DFT results

In2HfSiO7 in Cm, Pb substituting for In, 1 in 6 | DFT-r2SCAN | lattice constant a: 6.650 Å | lattice constant b: 8.850 Å | lattice constant c: 5.218 Å | mean distance from the doped site to its 6 nearest neighbours: 2.396 Å | change in volume per atom: 1.377 %
LaPdAuSn$_2$ in P4/nmm, no. 129, (100) facet, t$_{film}$ = 4.6 Å | r2SCAN+SOC | theoretical band gap: 0.0 eV
Ga$_2$SeTe$_2$ in Cm, no. 8, tellurium-site antimony (Sb$_{Te}$), 1 out of 14 | DFT-PBEsol | substitution energy: 1.0 eV
BeZn$_4$S$_5$ in I$\bar{4}$m2, no. 119 | DFT-HSE06 | theoretical band gap: 3.9 eV
TiPt$_5$P in P4/mmm, no. 123, neutral vacancy on the titanium sublattice (V$_{Ti}$), 28-atom simulation cell, with respect to the elemental phases | DFT-r2SCAN | defect formation energy: 2.4 eV
SrPdRuGe2 in I-4m2, neutral Ru vacancy, 25-atom cell | DFT-PBEsol | density of states within about 0.4 eV of the Fermi level: 0.423 states/eV per atom
HfFe$_4$Ge$_2$ in P4$_2$/mnm, no. 136, (100) facet, t$_{film}$ = 10.4 Å | DFT-HSE06 | net moment: 1.6 μB/atom
GdRuO$_4$ in P2$_1$/c, no. 14 | MS-B86bl (remark: not the ground state) | net moment: 1.2 μB/atom
K$_3$OBr in P4/mbm, no. 127 | GW (G0W0 from HSE06) | theoretical widest gap near the Fermi level: 2.845 eV | theoretical gap between filled and empty levels: 2.845 eV
Ca2IrAuIn4 in Pm | DFT-HSE06 | density of states within about 0.4 eV of the Fermi level: 0.364 states/eV per atom
NbGa in I4$_1$/amd, no. 141, (001) facet, t$_{film}$ = 9.8 Å | DFT-HSE06 (remark: doubtful) | work function: 4.1 eV
Cu$_4$In$_2$SnSb in Pm, no. 6 | MACE-MPA-0 (machine-learned potential) | volume: 19 Å³/atom